DFT results

Compound  Space group  Case  Functional  Remark  Result
orthorhombic NbMoPd2Si2  Pmn2_1  (100) facet, 7.4 Å thin film  vdW-DF-C09  -  D(E) averaged from about 0.2 eV below to about 0.2 eV above EF 0.728 states/eV per atom
HfZrS2Te2  Pm  sheet, 2 layers  optB88-vdW  -  D(E) averaged from about 0.2 eV below to about 0.2 eV above EF 0.153 states/eV per atom
orthorhombic MnFe2Ni3  Pmmm  (110) facet, 6.1 Å thin film  PBEsol  -  D(E) averaged from about 0.2 eV below to about 0.2 eV above EF 0.949 states/eV per atom; spin polarization near EF -47.24 %; largest on-site spin moment 3.443 Bohr magnetons
orthorhombic Ti2MoSi6  C222  (001) facet, 6.5 Å thin film  PBEsol  -  D(E) averaged from about 0.2 eV below to about 0.2 eV above EF 0.861 states/eV per atom
O1-LiTiS2  -  (10-10) facet, 5.9 Å thin film  PBEsol  -  D(E) averaged from about 0.2 eV below to about 0.2 eV above EF 0.758 states/eV per atom
rhombohedral VWCN  R3m  (11-20) facet, 7.5 Å thin film  r2SCAN+rVV10  -  D(E) averaged from about 0.2 eV below to about 0.2 eV above EF 0.582 states/eV per atom
TiMoP2  Imm2  (010) surface, 4.9 Å film  PBEsol  doubtful: the average over energy may be far from the value at the Fermi level itself, and can even change the other way  D(E) averaged from about 0.2 eV below to about 0.2 eV above EF 0.772 states/eV per atom
trigonal Si2CGe  P3m1  (11-20) facet, 8.6 Å thin film  LDA  -  D(E) averaged from about 0.2 eV below to about 0.2 eV above EF 0.183 states/eV per atom
tetragonal TiCd  P4/nmm  (100) facet, 8.6 Å thin film  PBE  -  D(E) averaged from about 0.2 eV below to about 0.2 eV above EF 1.055 states/eV per atom
orthorhombic MoGeSi  Cmmm  -  PBE  -  D(E) averaged from about 0.2 eV below to about 0.2 eV above EF 0.146 states/eV per atom
orthorhombic TaNb2WO8  Cmm2  (010) facet, 3.5 Å thin film  PBE  doubtful  D(E) averaged from about 0.2 eV below to about 0.2 eV above EF 0.398 states/eV per atom
tetragonal Fe4Co  I4/m  (110) facet, 4.5 Å thin film  PBE  -  D(E) averaged from about 0.2 eV below to about 0.2 eV above EF 1.169 states/eV per atom; spin polarization near EF -64.55 %; largest on-site spin moment 2.904 Bohr magnetons
rhombohedral PbSi4C4Sn  R3m  nanosheet, number of layers: 1  rev-vdW-DF2  -  D(E) averaged from about 0.2 eV below to about 0.2 eV above EF 0.178 states/eV per atom
rhombohedral ordered Zr0.5Ti0.5N  R-3m  -  RPBE  -  D(E) averaged from about 0.2 eV below to about 0.2 eV above EF 0.374 states/eV per atom
orthorhombic SrCaPt2Cd  Imm2  (010) facet, 5.8 Å thin film  PBE  -  D(E) averaged from about 0.2 eV below to about 0.2 eV above EF 0.351 states/eV per atom
Co2GaAl  P4/mmm  (110) surface, 10.1 Å film  PBE  -  D(E) averaged from about 0.2 eV below to about 0.2 eV above EF 0.647 states/eV per atom
orthorhombic ScTaGaAl  Pmm2  (110) facet, 9.4 Å thin film  PBE  -  D(E) averaged from about 0.2 eV below to about 0.2 eV above EF 0.770 states/eV per atom
hexagonal PbSnSb2  P-6m2  (11-20) facet, 5.1 Å thin film  LDA  doubtful  D(E) averaged from about 0.2 eV below to about 0.2 eV above EF 0.619 states/eV per atom
InGaSb2  Cm  (010) surface, 8.7 Å film  PBEsol  doubtful  D(E) averaged from about 0.2 eV below to about 0.2 eV above EF 0.325 states/eV per atom
hcp Cu  -  (0001) facet, 6.4 Å thin film  rSCAN  -  D(E) averaged from about 0.2 eV below to about 0.2 eV above EF 0.339 states/eV per atom
CrB-type NiB  -  (001) facet, 10.4 Å thin film  PBEsol  -  D(E) averaged from about 0.2 eV below to about 0.2 eV above EF 0.320 states/eV per atom
monoclinic CuAl3  C2/m  (010) facet, 9.8 Å thin film  PBEsol  doubtful  D(E) averaged from about 0.2 eV below to about 0.2 eV above EF 0.312 states/eV per atom
orthorhombic ordered TaAs0.5P0.5  Imm2  (010) facet, 8.5 Å thin film  PBE  -  D(E) averaged from about 0.2 eV below to about 0.2 eV above EF 0.658 states/eV per atom
tetragonal CuSnO2  P4mm  nanosheet, 2 ML  r2SCAN  -  D(E) averaged from about 0.2 eV below to about 0.2 eV above EF 0.228 states/eV per atom
trigonal Au5CuSn6  P-3m1  (10-10) facet, 7.5 Å thin film  PBE+D3(BJ)  doubtful  D(E) averaged from about 0.2 eV below to about 0.2 eV above EF 0.565 states/eV per atom
monoclinic RuIr6  C2/m  (100) facet, 12.7 Å thin film  PBE  -  D(E) averaged from about 0.2 eV below to about 0.2 eV above EF 1.148 states/eV per atom
orthorhombic TiMo  Cmmm  -  PBE  -  D(E) averaged from about 0.2 eV below to about 0.2 eV above EF 1.075 states/eV per atom; ⟨vF⟩ 4.943 10⁵ m/s
bcc Mo  -  (110) facet, 4.5 Å thin film  PW91  -  D(E) averaged from about 0.2 eV below to about 0.2 eV above EF 1.040 states/eV per atom
NiCu3  Pmmm  -  r2SCAN  doubtful  D(E) averaged from about 0.2 eV below to about 0.2 eV above EF 0.497 states/eV per atom
monoclinic AgAl  P2/m  (100) facet, 3.7 Å thin film  PBE  -  D(E) averaged from about 0.2 eV below to about 0.2 eV above EF 0.306 states/eV per atom
NbCrGe  P-62m  (10-10) surface, 17.4 Å film  PBEsol  doubtful  D(E) averaged from about 0.2 eV below to about 0.2 eV above EF 0.735 states/eV per atom
orthorhombic KMnFeAs2  Cmme  (110) facet, 7.3 Å thin film  LDA  -  D(E) averaged from about 0.2 eV below to about 0.2 eV above EF 0.759 states/eV per atom; spin polarization near EF -62.36 %; largest on-site spin moment 2.780 Bohr magnetons